When 4H-silicon carbide (+1.5% shear strain between [0001] and [1-100]) is calculated with LDA, the E(ε) − E(0) is 1.154 meV/atom and the τ is 2.416 GPa.

We ran r²SCAN+D3(BJ) on Cu2SiO3 [Cmc21] (+1.6% biaxial strain in the (100) plane, other dimensions held) and found that its E(ε) − E(0) is 7.634 meV/atom and its average in-plane stress (tensile positive) is 6.011 GPa.

We ran EAM (force field) on TiFeNiAl [F-43m] (+1.5% biaxial strain in the (001) plane) and found that its E(ε) − E(0) is 1.123 meV/atom and its average in-plane stress (tensile positive) is 0.920 GPa.

When chalcopyrite zinc tin arsenide [I-42d] (-2.4% uniaxial strain along [001]) is calculated with r2SCAN, the E(ε) − E(0) is 2.843 meV/atom and the tension-positive uniaxial stress is -1.478 GPa.

When VRu2 [Immm] (-1.6% biaxial strain in the (100) plane) is calculated with MACE-MPA-0 (machine-learned potential), the E(ε) − E(0) is 11.00 meV/atom and the average in-plane stress (tensile positive) is -8.131 GPa.

When TeSe2 [C2] (+1.6% uniaxial strain along [010], other dimensions held) is calculated with rVV10 (remark: doubtful: it relaxed to a cell whose proportions differ from the given one's by over 8%), the E(ε) − E(0) is 0.872 meV/atom and the tension-positive uniaxial stress is 0.564 GPa.

We ran PBEsol on ordered In0.5Ga0.25Al0.25P [Pm] (-2% uniaxial strain along [010]) and found that its E(ε) − E(0) is 3.034 meV/atom and its tension-positive uniaxial stress is -2.150 GPa.

When AlB2-type TiB2 [P6/mmm] (-1.5% uniaxial strain along [11-20]) is calculated with CHGNet 0.3.0 (machine-learned potential), the E(ε) − E(0) is 1.068 meV/atom and the tension-positive uniaxial stress is -2.924 GPa.